Bi2CuNi(01-11) (space group P-3m1), spin-restricted | r²SCAN | workfunction 4.26 eV
HfZnAl (space group Imma), (103) surface | GGA-PBEsol | workfunction 4.11 eV
HfOTi2(130) (space group Cmmm) | r2SCAN+rVV10 | workfunction 4.47 eV
RuSb2Zr5(100) (space group I4/mcm) | r²SCAN | workfunction 3.90 eV
CSiZr3(011) (space group Cmcm) | r²SCAN | workfunction 3.64 eV
SiTaZr(101) (space group Pnma) | r²SCAN | workfunction 3.86 eV
Si3Sr2Zn(111) (space group Fmmm) | r²SCAN | workfunction 3.63 eV
Mo3Sb7 (space group Im-3m), (211) surface | r²SCAN | workfunction 4.48 eV
Fe2Si2Zr(105) (space group I4/mmm), spin-restricted | r²SCAN | workfunction 4.39 eV
Bi3S6Sn(110) (space group Cmc2_1) | r2SCAN+rVV10 | workfunction 4.32 eV
Al3Ni2Th(11-20) (space group P6/mmm), spin-restricted | r²SCAN | workfunction 4.11 eV
In3Sc2(210) (space group P4/m) | r²SCAN | workfunction 3.95 eV
Ti2TaMo2 (space group R-3m), (0001) surface | r²SCAN | workfunction 3.69 eV
CuN2Zr4(130) (space group Cmcm) | r²SCAN | workfunction 3.54 eV
GaGeNb(010) (space group Cmcm) | r2SCAN+rVV10 | workfunction 4.29 eV
LaPt2Zn4(201) (space group P4_2/mnm) | r²SCAN | workfunction 3.74 eV
ZrNiIr (space group P63/mmc), (21-30) surface, no spin | r²SCAN | workfunction 3.94 eV
PrPt2Zn4 (space group P42/mnm), (310) surface | r²SCAN | workfunction 3.71 eV
Ir3Ru2(22-1) (space group C2/c) | r²SCAN | workfunction 5.27 eV
Ge2NiZr(113) (space group P4/nmm) | r²SCAN | workfunction 4.11 eV
La4B2N5 (space group C2/m), (110) surface | r²SCAN | workfunction 2.07 eV
AcSi2 (space group I41/amd), (112) surface | r²SCAN | workfunction 3.44 eV
Be(10-10) (space group P6_3/mmc) | r2SCAN+rVV10 | workfunction 4.56 eV [expt.: Be (P63/mmc): work function = 5 eV (photoelectric effect)]
S2Sc5(310) (space group C2/c) | r2SCAN+rVV10 | workfunction 3.21 eV
Al3La2Pd4(150) (space group Cmce) | r²SCAN | workfunction 3.28 eV
La2SnTe(10-14) (space group R-3m) | r2SCAN+rVV10 | workfunction 3.68 eV
Mg2Zr(001) (space group I4/mmm) | r²SCAN | workfunction 3.08 eV
Mg5Pd3(321) (space group I4/mcm) | r2SCAN+rVV10 | workfunction 3.86 eV
HfRe2(21-30) (space group P6_3/mmc) | r²SCAN | workfunction 4.22 eV
LuNiGa2 (space group Cmcm), (170) surface, no spin | r²SCAN | workfunction 3.50 eV
EuSb2Zn2(10-11) (space group P-3m1) | r2SCAN+rVV10 | workfunction 3.59 eV
Hf4LiN5(001) (space group I4/m) | r2SCAN+rVV10 | workfunction 2.28 eV